Computed values

formula	system	functional	remark	result
C interstitial at the asymmetric Σ75 (3 -4 0)/(2 -11 10) grain boundary in fcc Ir (misorientation 52.2°)	site ranked 145 of 160 by stability with a machine-learned interatomic potential (1 = most stable), 0.9 solute atoms/nm²	PBEsol + Landauer transport	the same calculation in r2SCAN missed its lab check on pure metals' clean boundaries; it moved off that site as it relaxed	specific resistance added to the clean boundary's 0.031 fΩ m²; specific resistance 0.603 fΩ m²; mean electron reflection probability (incident from the (3 -4 0) grain) 55.5 %; mean electron reflection probability (incident from the (2 -11 10) grain) 54.9 %; Landauer conductance per area 0.9155 ×10¹⁵ S/m²
N at the Σ3 (111)[1-10] STGB of W (bcc)	interstitial solute, 1.44×10¹⁴ atoms/cm²	LAK + Landauer transport	the same calculation in r2SCAN missed its lab check on pure metals' clean boundaries; may not be converged	specific resistance added to the clean boundary's -0.13 fΩ m²; specific resistance 1.55 fΩ m²; mean electron reflection probability 53.3 %; Landauer conductance per area 0.3444 ×10¹⁵ S/m²